Simulation summary

According to r²SCAN + a Boltzmann size-effect model, hexagonal tantalum diboride (J ∥ [11-20] on (0001), single crystal, Fuchs-Sondheimer-type diffuse surfaces with p = 0) (remark: not checked against measurements; its bulk resistivity comes from a calculation that missed its lab check) has a resistivity at 295 K for a film thickness of 5 nm of 17.5 uOhm cm, a resistivity at 295 K for a film thickness of 10 nm of 14.6 uOhm cm and a resistivity at 295 K for a film thickness of 20 nm of 13.1 uOhm cm.

At the HSE06 level, Cl_O in amorphous In-Ga oxide (In:Ga = 1:2) (at an O site with original bond lengths of 1.94 and 1.97 Å (Ga–O) and 2.19 Å (In–O)) (remark: a learned potential made the glass; not checked against measurements; one site in one model; includes a lasting rearrangement of the glass) shows a trap depth Ec − Et (+/-) of -0.76 eV.

According to LAK on r²SCAN geometries, a Zn atom (neighbours O at 2.05, 2.11, 2.12, 2.17 and 2.23 Å; H at 1.82 Å; nearest metal In at 2.89 Å; 1.82 Å from the defect) at interstitial H (charge -1; as H on metal; nearest metals Zn at 1.8 Å, In at 2.0 Å, In at 2.1 Å, Zn at 3.2 Å and In at 3.3 Å) in a-InGaZnO (In:Ga:Zn = 10:1:1) (remark: such values missed their lab check; a learned potential made the glass; usually not the lowest form at this charge) has a ⁶⁷Zn quadrupolar coupling constant C_Q of 9.8 MHz and an EFG tensor asymmetry of 0.34.

According to PBE0-D3(BJ), the gas-phase reaction SiH3Me + NH3 → SiH3(NH2) + CH4 (remark: not checked against measurements; the barrier from the reactants' complex may be much higher) has a one-step activation enthalpy at 298 K relative to the separated reactants of 192.3 kJ/mol and an entropy of the transition state relative to the separated reactants at 298 K and 1 bar, single step of -134 J/(mol K).

According to a mean-field microkinetic model on r²SCAN+rVV10//rev-vdW-DF2 (worse than guessing on published processes), ABC-type thermal ALD of Ru on Ru(0001) (A = Ru(acac)3, B = O3, C = H2) (doses: 10 Pa for 2 s then 100 Pa for 10 s then 100 Pa for 10 s, with 5 s purges, acac: acetylacetonate) (remark: this model missed its lab check; the model has no sink for the precursor's carbon, so any that stays limits growth; self-limited growth) has a net Ru GPC at 200 °C of 0.71 atoms/nm², a net Ru GPC at 300 °C of 1.3 atoms/nm² and a net Ru GPC at 400 °C of 1.2 atoms/nm².

At the rev-vdW-DF2 level, the reaction Mo(CH2CHCH2)(Cp)* → Mo(Cp)* + CH2CHCH2* on Mo(321) shows a Mo–C distance in the transition state, breaking bond of 3.23 angstrom, a magnitude of the imaginary frequency at the transition state in the rigid-slab approximation of 71 cm-1, a q_Bader(ads) at the TS of -1.55 e and a zero-point energy contribution to the forward activation barrier of -0.04 eV.

At the PBEsol ΔSCF on HSE06 geometries level, an O atom (bonded to 3 Al at 1.78 to 1.95 Å and 1 Zn at 2.01 Å; 1.1 Å into the amorphous Al2O3 from the interface) in a stack of a-Al2O3/a-InGa3Zn2O8 stack (remark: atoms' shifts narrowly missed their lab check; one small model of the interface; includes this model's interface dipole) shows an EB − ⟨EB⟩ for O 1s (average taken inside the amorphous InGa3Zn2O8) of 0.62 eV, an initial-state (IS) term of the O 1s core-level shift (CLS) with the mean line inside the amorphous InGa3Zn2O8 taken as zero of -0.31 eV and a core-hole screening contribution to the O 1s shift with respect to the average line in the interior of the amorphous InGa3Zn2O8 of 0.93 eV.

According to LDA, a 3-layer stack of MoSi2N4 in AbBcBbA BcCaCcB CbBaBbC stacking (sites lettered from the bottom, anions in capitals) (remark: not checked against measurements) has a valence band maximum with respect to the top-surface vacuum level of -5.407 eV and a conduction band minimum relative to the top vacuum level of -3.813 eV.

At the r2SCAN level, an O atom (bonded to 3 In; to 4 In without the defect; 2.15 Å from the defect) at interstitial H (charge -1; as a hydroxyl; nearest metals Zn at 2.4 Å, In at 2.6 Å, In at 2.6 Å, In at 3.0 Å and In at 3.0 Å) in a-InGaZnO (In:Ga:Zn = 4:2:3) (remark: such values missed their lab check; a learned potential made the glass; it may ionize in a larger cell; metals trap two of the electrons, and in HSE06 such forms are almost never as stable as charge +1; includes a lasting rearrangement of the glass) shows a ¹⁷O QCC (C_Q) of 4.37 MHz and an EFG tensor asymmetry of 0.59.

According to r2SCAN, a Zn atom (neighbours O at 1.89, 1.95, 1.97 and 2.08 Å; nearest metal Ga at 3.04 Å; 4.85 Å from the defect) at an O vacancy (charge +1; the missing O was bonded to 2 Ga and 2 Zn; nearest metals Ga at 1.7 Å, Zn at 2.4 Å, Zn at 2.7 Å, Ga at 2.9 Å and Zn at 3.3 Å) in amorphous gallium-zinc oxide (1:2 Ga:Zn) (remark: a learned potential made the glass; it may ionize in a larger cell; this form is never the stable one in HSE06) has a s-projected atomic spin population (PAW sphere) of 0.003 electrons, a p-projected spin density integrated over the atomic PAW sphere of 0.002 electrons and a local d spin magnetization in the PAW sphere of 0.002 electrons.

At the ωB97M-V//ωB97X-D3(BJ) level, the gas-phase dissociative ionization e⁻ + GeHMe3 → GeMe3 + H⁺ + 2 e⁻ (remark: not checked against measurements) shows a thermochemical threshold at 0 K of 17.06 eV.

According to ωB97M-V//ωB97X-D3(BJ), gaseous GaCl2(OH) (name: dichloro(hydroxo)gallium) has a proportion of Ga 4s character in the extra electron's orbital in the optimised anion structure of 37 %, a proportion of Cl 3p character in the extra electron's orbital in the optimised anion structure of 23 %, a proportion of Ga 4p character in the extra electron's orbital in the optimised anion structure of 21 %, a proportion of O 2p character in the extra electron's orbital in the optimised anion structure of 9 %, a proportion of the added electron's orbital lying outside the occupied shells of the free atoms at the optimized anion geometry of 8 % and a root-mean-square orbital radius r_rms of the excess electron (relaxed anion) of 2.0 angstrom.

According to HISS, a zirconium vacancy in monoclinic zirconium(IV) oxide (space group P2_1/c) (M_tot = 0 μ_B at q = 0, M_tot = 1 μ_B at q = -1) has a total mass-weighted distortion ΔQ (0/-1) of 5.10 amu^½ Å and a maximum ionic displacement between the 0 and -1 charge states of 0.83 angstrom.

According to ωB97M-V//ωB97X-D3(BJ), gaseous MgCl(NEt2) (name: chloro(diethylamido)magnesium) (remark: not checked against measurements) has a vertical ionization energy of 7.66 eV, an IE_ad of 7.40 eV, an EA_adiab of 0.44 eV and a vertical electron detachment energy of the anion of 1.37 eV.

At the r²SCAN+rVV10 level, the reaction H2(g) + Cl* → H* + HCl(g) (exchange with a surface group; the two bonds swap partners) at a surface Ge atom next to Si on Cl/Si(001)-(2×1) (surface cell area 2.36 nm²) (remark: not checked against measurements) shows an energy of adsorption before reaction, with negative values for bound states of -0.03 eV.

According to rev-vdW-DF2, the reaction Ti(CH3)2* → Ti(CH2)(CH3)* + H* on Al-terminated Al3Ti(110) (remark: this method missed its lab check; the barrier may be too low, as DFT didn't follow the whole path) has an activation energy from the adsorbed reactant of 0.75 eV.

According to B2GP-PLYP-D3(BJ)//ωB97X-D3(BJ), gaseous GeCl2(NMe2)2 (name: dichlorobis(dimethylamino)germane) (remark: not checked against measurements) has a vertical ionization energy of 8.76 eV, an IE_ad of 8.03 eV, an EA_adiab of 0.82 eV and a vertical electron detachment energy of the anion of 2.49 eV.

According to transition-state theory on r²SCAN+rVV10, the reaction Ru(cymene)(chd) → Ru(cymene)* + chd (with one of the surface's OH pulled off it and onto the Ru in the product's settled form; Ru(cymene)(chd) = (1,3-cyclohexadiene)(p-cymene)ruthenium) on Cu2O(100) with 5.6 bridging OH per nm² (a model of copper's native oxide) (1.43 nm² cell, gas at 10 Pa) (remark: this method missed its lab check on sticking probabilities; a higher saddle may lie on the way; a lower path may exist; the saddle may be that of another motion; with estimated vibrations) has a log10 of the reverse rate constant in s⁻¹ at 250 °C of 1.4 and a log10 of the fraction of impinging molecules that react at 250 °C of -19.7.

At the CCSD(T)//ωB97X-D3(BJ) level, the gas-phase dissociative electron attachment e⁻ + NEt → H2CN⁻ + CH3 (parent molecule: ethylnitrene) (remark: not checked against measurements) shows a thermochemical threshold at 0 K of 0.41 eV.

At the HSE06 (relaxed in HSE06) + transition-state theory with r²SCAN prefactors level, an O vacancy in amorphous InGaZnO4 (cooled at 270 K/ps) (168-atom sample no. 3) (remark: a learned potential made the glass; not checked against measurements; corrected for the glass's own relaxation) shows a trap-limited defect diffusivity at 100 °C as log10(D in cm²/s), EF at the CBM, trapping in charge state 0 of -23.2, a trap-limited defect diffusivity at 200 °C as log10(D in cm²/s), EF at the CBM, trapping in charge state 0 of -18.3, a trap-limited defect diffusivity at 300 °C as log10(D in cm²/s), EF at the CBM, trapping in charge state 0 of -15.2 and a trap-limited defect diffusivity at 400 °C as log10(D in cm²/s), EF at the CBM, trapping in charge state 0 of -13.0.

At the r²SCAN-D4//ωB97X-D3(BJ) level, the gas-phase abstraction Rh(EtCp)(chd) + H → Rh(cyclo[C(CHCH3)CHCHCHCH])(chd) + H2 (chd: 1,3-cyclohexadiene) (remark: the same calculation in ωB97M-V missed its lab check on activation energies) shows a H(TS) − H(separated reactants) at 298 K on the doublet (S = 1/2) surface of -17.5 kJ/mol.

According to DD-PBE0, H_O in a-GaZnO (Ga:Zn = 2:1) (site average) (remark: a learned potential made the glass; not checked against measurements) has a ΔE per H for filling the vacancy from H2(g), q = 0 (empty) → +1 (filled), EF = E_CBM (negative = favorable) of 0.62 eV and a ΔE per H for filling the vacancy from H2(g), q = +2 (empty) → +1 (filled), EF = E_CBM (negative = favorable) of -1.50 eV.

According to binary-encounter-Bethe (BEB) theory on Hartree-Fock orbitals with an ωB97M-V threshold, gaseous SiH(SiH3)2 (name: hydridobis(silyl)silicon) (remark: not checked against measurements) has a total ionisation cross section σ_ion for 8 eV electrons of 0.0236 Å², a total ionisation cross section σ_ion for 10 eV electrons of 0.419 Å², a total ionisation cross section σ_ion for 12 eV electrons of 0.996 Å², a total ionisation cross section σ_ion for 15 eV electrons of 2.83 Å², a total ionisation cross section σ_ion for 20 eV electrons of 6.15 Å² and a total ionisation cross section σ_ion for 30 eV electrons of 10.4 Å².

According to scalar-relativistic ωB97M-V, an isolated neutral Sc–Pt atom pair (collision treated classically, repulsive wall only, lowest state found, as a function of relative translational energy) (remark: not checked against measurements) has a momentum-transfer cross section at 100 eV of 4.14 Å², a momentum-transfer cross section at 300 eV of 2.69 Å², a momentum-transfer cross section at 1000 eV of 1.53 Å² and a momentum-transfer cross section at 3000 eV of 0.819 Å².

At the B3LYP-D4/C-PCM level, the third transition state (TS3) in the mechanism by which H3PO4 breaks the Si–O bond of SiF3-OSi(OSiH3)3 (a cluster representing SiO2) in water (3 further explicit waters, etchant at 1 mol/L, associative path; at this point: Si-O breaks) shows a Si–O_LG distance (LG: leaving group) of 2.279 angstrom and an imaginary frequency magnitude of 155 cm-1.

At the r2SCAN level, a single F-for-O substitution in an amorphous oxide with cation composition In:Ga:Zn = 5:1:6 (charge -1, as a fluoride ion, with two electrons trapped near it, with F bonded to Zn at 2.03 Å, In at 2.13 Å, In at 2.26 Å) (remark: a learned potential made the glass; in a larger cell the conduction band may take its electrons) shows a highest local vibrational mode frequency of the defect (harmonic, frozen host) of 388 cm-1 and a Bader charge on that F atom of -0.79 e.

According to RPBE + harmonic transition-state theory on rescaled r²SCAN geometries and vibrations, migration of the oxygen interstitial in cobalt monosilicide (space group P2_13) (p(O2) = 1 bar, dilute-solution approximation, compound formation neglected) (remark: not checked against measurements) has a log10 P (permeability in atoms/m/s, T = 100 °C) of -15.1, a log10 P (permeability in atoms/m/s, T = 400 °C) of -0.6 and a log10 P (permeability in atoms/m/s, T = 800 °C) of 6.2.

At the r2SCAN level, Cl-adsorbed fcc Cu(100), 1 Cl atom per simulation cell (surface area per cell: 102 Å²) (remark: not checked against measurements) shows a k∥-conserving fraction of electron reflection of 0.78 and a share of reflected electrons that change band of 0.00.

At the detailed balance with unit sticking on optB88-vdW//rev-vdW-DF2 level, Al(CH3O)I2 adsorbed on Al-terminated Al3Ta(110) (remark: the same calculation in rev-vdW-DF2 missed its lab check on binding energies) shows a log10 of the desorption rate constant in s⁻¹ at 200 °C of -13.5, a log10 of the desorption rate constant in s⁻¹ at 300 °C of -7.9 and a log10 of the desorption rate constant in s⁻¹ at 400 °C of -4.1.

According to scalar-relativistic Hartree-Fock, an isolated neutral Sr–Nb atom pair (lowest state found, E(AB) − E(A) − E(B)) (remark: not checked against measurements) has a pair potential V(r) at r = 2.2 Å of 2.683 eV, a pair potential V(r) at r = 2.4 Å of 1.346 eV and a pair potential V(r) at r = 2.6 Å of 0.593 eV.

At the r²SCAN-D4//ωB97X-D3(BJ) level, the gas-phase dissociative electron attachment e⁻ + GeCl(OH)2 → GeCl(OH) + OH⁻ (remark: not checked against measurements) shows a thermochemical threshold at 0 K of 0.59 eV.

At the RPBE on r²SCAN+rVV10 geometries level, a ferroelectric Pca2_1 Hf0.5Zr0.5O2(001) film sandwiched between Ta-terminated TaN(111) electrodes under short-circuit conditions (NaCl-type TaN strained onto a cation-ordered film of 8 cation planes, sharp-interface monodomain model, polarization relative to the cubic CaF₂-type structure) (remark: not checked against measurements; an electrode reconstructed) shows an Ez in the film (+z along the out-of-plane polarization) of 3.4 MV/cm.